hexagonal TaSi$_{2}$(0001)/cubic CaO(100) interface
functional: r2SCAN+rVV10 with HSE06 band edges
remark: this method failed a lab check: a barrier's change between two metals on one substrate
n-type Schottky barrier: 1.43 eV
p-type Schottky barrier: 3.88 eV